Calculated properties

Ge(001) surface with a 2×1 surface unit cell and H termination, reaction BCl3(g) + H* → BCl2* + HCl(g) (exchange with a surface group; the two bonds swap partners) at a surface Sn atom next to Ge, 2.56 nm² slab cell / r²SCAN+rVV10 / B-Sn bond length of the newly formed bond in the product 2.25 Å